Simulation summary

compound	space group	system	theory	remark	result
the reactant complex of the gas-phase protolysis Rh(cod)Cp + HCOOH → Rh(HCOO)(cod) + CpH	-	singlet; cod: 1,5-cyclooctadiene	ωB97M-V//ωB97X-D3(BJ)	not checked against measurements	H<sub>rel</sub> (298 K, separated reactants as zero) -33.6 kJ/mol
gas-phase reaction HfCl3(NHEt) → HfCl3(NH2) + C2H4	-	-	ωB97M(2)//PBE0-D3(BJ)	not checked against measurements	one-step enthalpic barrier at 298 K 310.4 kJ/mol
amorphous phase of InGaZnO<sub>4</sub> (270 K/ps quench)	-	O atom (bonded to 1 In, 1 Ga and 1 Zn; 3.52 Å from the defect) at an O vacancy holding one H (charge +1; as H on metal; the missing O was bonded to 1 In, 1 Ga and 2 Zn; nearest metals Ga at 1.9 Å, Zn at 2.4 Å, Zn at 2.5 Å, In at 2.8 Å and Ga at 3.3 Å)	DFT-r2SCAN	not checked against measurements; a learned potential made the glass; without the cell's charged background, about 0.2 eV higher per unit of positive charge; with the core hole its sign may differ	initial-state O 1s core-level shift (CLS) from the mean O binding energy in the defect-free film 0.00 eV; change in the atom's initial-state O 1s binding energy on introducing the defect 0.17 eV
pair of neutral Y and Sn atoms in vacuum	-	lowest-lying state found, measured from the free-atom dissociation limit	scalar-relativistic CCSD(T)	not checked against measurements	pair interaction energy at an interatomic distance of 0.9 Å 363.6 eV; pair interaction energy at an interatomic distance of 1 Å 234.4 eV; pair interaction energy at an interatomic distance of 1.1 Å 156.3 eV; pair interaction energy at an interatomic distance of 1.2 Å 106.3 eV; pair interaction energy at an interatomic distance of 1.3 Å 72.97 eV; pair interaction energy at an interatomic distance of 1.4 Å 50.13 eV
otherwise clean 1 ML Ge/Si(001)-(2×1)	-	reaction H* + H* → H2(g) (recombinative desorption) at the two atoms of one dimer (Ge-H and Ge-H), surface supercell of 2.36 nm²	rev-vdW-DF2//r²SCAN+rVV10	r2SCAN+rVV10 missed its lab check on barriers; a higher saddle may lie on the way; other bonds change too; the surface rearranged as it relaxed	activation barrier 1.78 eV; reverse activation energy from the adsorbed products 0.93 eV
quartz (silicon(IV) oxide)	P3<sub>2</sub>21	substitutional Se impurity at the O site, spin state with total moment 2 μB for defect charge +2 and 1 μB for defect charge +1, metastable form of the defect at charge +2	DFT-r2SCAN	such values missed their lab check	E(q = +1, R<sub>eq</sub> of q = +2) − E(q = +1, R<sub>eq</sub> of q = +1) 1.71 eV
tetragonal Ni<sub>2</sub>MgLa<sub>2</sub>	P4/mbm	r2SCAN lattice parameters and atomic positions	r²SCAN with spin–orbit coupling	-	average Fermi velocity 3.74 ×10⁵ m/s
hydrogenated amorphous carbon (a-C:H) with 36% H (modelled as C96H54)	-	one Ar atom, at one cell's lowest site, centred 2.35 Å from the nearest atom of the undisturbed glass, closest contact Ar to H 2.44 Å	r²SCAN+rVV10	not checked against measurements; the glass is a bond-switching model	ΔE<sub>sol</sub> (free gas → dissolved state, negative if exothermic) 0.24 eV; solution-energy zero-point correction ΔE<sub>ZPE</sub> 0.02 eV
bare Ru(0001)	-	methoxo(methyl)bis(methylcyclopentadienyl)hafnium adsorbed on a full inhibitor layer of bis(dimethylamino)dimethylsilane (bound by SiMe2(NMe2)2 → SiC6H17N2* + ½ H2; 1.9 per nm²), less one molecule per cell,, 1.57 nm² cell	optB88-vdW//r²SCAN+rVV10	not checked against measurements	adsorption energy for molecular (undissociated) adsorption, negative if favourable -1.31 eV
reaction Cu(iPr-amd)* → Cu(CH3CH(CH2)NC(CH3)NCH(CH3)CH3)* + H* on Al-terminated θ-CuAl2(001) precovered with 21.9 Cu per nm²	-	1.83 nm² cell, iPr-amd: N,N'-diisopropylacetamidinate	rev-vdW-DF2	this method missed its lab check on clean surfaces' barriers; the surface itself rearranges; the layer rearranges into a lower form than its reference; counts from the reactant's rearranged layer; the top may be too high, as its layer is in a higher form than the reactant's; the layer is metastable	E<sub>a</sub> from the adsorbed reactant 1.27 eV
amorphous phase of Y<sub>2</sub>Si<sub>2</sub>O<sub>7</sub>	-	reaction Si-O + H2O → Si-OH + H-O of one molecule with one Si-O bond, one bond selected for low product energy, r = 1.7 Å, CN(attacked Si) = 4 O, CN(leaving O) = 2 Si + 1 Y, angles to the bond at the leaving atom 128° and 139°	transition-state theory on r²SCAN+rVV10	not checked against measurements; a learned potential made the glass; other bonds change too; the search is unsure in glasses with a metal; the highest of 3 saddles; the H passes by way of another atom; includes the molecule's move from another atom, where it may react more easily; rough, as the saddle's unstable mode wasn't resolved; no tunnelling or back reaction	log₁₀ k (k in s⁻¹, from the reactant complex, 400 °C) 1.4; log₁₀ k (k in s⁻¹, from the reactant complex, 900 °C) 6.0
the gas-phase silylation TiF4 + SiHCl3 → Ti(SiCl3)F3 + HF	-	-	ωB97X-D3(BJ)	-	R_Ti–F (reacting bond in reactant 1) 1.74 Å; MBO(Ti–F) for the reacting bond in the first reactant 0.98; q(Ti) (Hirshfeld, reactant 1) 0.84 e; H–Si bond length (reacting bond, second reactant) 1.47 Å; H–Si Mayer bond order in the second reactant (reacting bond) 0.94